At the MS-PBEl level, Co substituting for Si in reidite (ZrSiO4) (I41/a) (1 in 4) shows a net spin magnetic moment per cell of 3 μ_B and a largest local magnetic moment (spin contribution) of 2.185 μ_B.
According to EV93, Pt$_{Al}$ (site 2 of 2) in monocalcium aluminate (CaAl$_2$O$_4$) (P2$_1$/m) (12.5% Pt-doped) has a net spin magnetic moment per cell of 0.999 μ_B and a largest local magnetic moment (spin contribution) of 0.593 μ_B.
According to mBEEF, S$_{N}$ in Cd$_2$OsC$_6$N$_6$ (P$\bar{3}$1m) (1 of 18 replaced) has a net spin magnetic moment per cell of 1 μ_B and a largest local magnetic moment (spin contribution) of 0.348 μ_B.
According to PBEsol, Fe substituting for Pd in Na2PdH4 (I4/mmm) (1 in 4) has a net spin magnetic moment per cell of 2 μ_B and a largest local magnetic moment (spin contribution) of 1.638 μ_B.
At the r2SCAN level, Au substituting for In in delafossite CuInO2 (R-3m) (1 in 7) shows a net spin magnetic moment per cell of 2 μ_B and a largest local magnetic moment (spin contribution) of 0.732 μ_B.
According to HLE16, Ir$_{Ge}$ in rutile germania (P4$_2$/mnm) (1 of 16 replaced) has a net spin magnetic moment per cell of 0.999 μ_B and a largest local magnetic moment (spin contribution) of 0.627 μ_B.
At the PBEsol+D3(BJ) level, Zn substituting for In in InGaSeTe (P63mc) (1 in 8) (remark: doubtful) shows a net spin magnetic moment per cell of 0.477 μ_B and a largest local magnetic moment (spin contribution) of 0.018 μ_B.
According to LDA, a neutral I vacancy in Ag2HgI4 (I-4) (35-atom cell) (remark: doubtful) has a net spin magnetic moment per cell of 0.000 μ_B and a largest local magnetic moment (spin contribution) of 0.000 μ_B.
At the TPSS level, neutral v$_{Al}$ in AlBN$_2$ (R3m) (64-atom simulation cell) shows a net spin magnetic moment per cell of 3 μ_B and a largest local magnetic moment (spin contribution) of 0.578 μ_B.
According to HSE06, Si$_{N}$ in Ca$_2$SrN$_2$ (P$\bar{3}$m1) (1 of 12 replaced) has a net spin magnetic moment per cell of 1 μ_B and a largest local magnetic moment (spin contribution) of 0.217 μ_B.
At the PBEsol level, neutral I$_{i}$ in HgAcO$_6$I (P312) (27-atom simulation cell) shows a net spin magnetic moment per cell of 1 μ_B and a largest local magnetic moment (spin contribution) of 0.416 μ_B.
According to PBEsol, neutral As$_{i}$ in GaIn$_3$As$_4$ (P$\bar{4}$m2) (32-atom simulation cell) (remark: doubtful: the moment doesn't fit the electron count, so bands are partly filled on this k-mesh) has a net spin magnetic moment per cell of 0.704 μ_B and a largest local magnetic moment (spin contribution) of 0.116 μ_B.
At the HSE06 level, a neutral Sb vacancy (site 2 of 3) in InAl3PSb3 (Pmm2) (32-atom cell) shows a net spin magnetic moment per cell of 0.999 μ_B and a largest local magnetic moment (spin contribution) of 0.067 μ_B.
At the PBEsol level, neutral v$_{Te}$ in Rb$_2$TeSe$_2$ (Cc) (30-atom simulation cell) shows a net spin magnetic moment per cell of 0.001 μ_B and a largest local magnetic moment (spin contribution) of 0.116 μ_B.
At the r2SCAN level, Bi substituting for Si in CuInSiO4 (Imma) (1 in 6) shows a net spin magnetic moment per cell of 1 μ_B and a largest local magnetic moment (spin contribution) of 0.391 μ_B.
According to LDA, a neutral H interstitial in LaPO4 (P21/c) (24-atom cell) (remark: doubtful: the run may have ended in a false, metastable or unconverged electronic or spin state) has a net spin magnetic moment per cell of 0.000 μ_B and a largest local magnetic moment (spin contribution) of 0.000 μ_B.
At the PBEsol level, neutral v$_{Rb}$ (site 2 of 3) in BiRb$_3$F$_6$ (R3) (30-atom simulation cell) shows a net spin magnetic moment per cell of 1 μ_B and a largest local magnetic moment (spin contribution) of 0.162 μ_B.
At the SCAN level, a neutral Ga vacancy in a sheet of RhGaSe3 (20-atom cell) shows a net spin magnetic moment per cell of 1 μ_B and a largest local magnetic moment (spin contribution) of 0.332 μ_B.
According to r2SCAN, neutral Va$_{S}$ in VCsS$_2$O$_8$ (P$\bar{3}$) (36-atom simulation cell) (remark: doubtful: the moment doesn't fit the electron count, so bands are partly filled on this k-mesh) has a net spin magnetic moment per cell of 2.748 μ_B and a largest local magnetic moment (spin contribution) of 1.323 μ_B.
According to r2SCAN, Sr$_{Ba}$ in tetragonal CoBa$_2$Si$_2$O$_7$ (25% Sr-doped) has a net spin magnetic moment per cell of 6 μ_B and a largest local magnetic moment (spin contribution) of 2.560 μ_B.
At the AM05 level, Sc substituting for Zn in ZnWO4 (P2/c) (25% Sc) (remark: doubtful) shows a net spin magnetic moment per cell of 0.411 μ_B and a largest local magnetic moment (spin contribution) of 0.123 μ_B.
At the rev-vdW-DF2 level, As$_{Mg}$ in magnesium metasilicate ilmenite (1 of 8 replaced) shows a net spin magnetic moment per cell of 0.999 μ_B and a largest local magnetic moment (spin contribution) of 0.377 μ_B.
According to r2SCAN, Bi substituting for Sn in Sr2SnO4 (Cmce) (1 in 4) has a net spin magnetic moment per cell of 1 μ_B and a largest local magnetic moment (spin contribution) of 0.196 μ_B.
According to PBEsol, Mn$_{Be}$ in B3 beryllium sulfide (1 of 27 replaced) has a net spin magnetic moment per cell of 5 μ_B and a largest local magnetic moment (spin contribution) of 3.936 μ_B.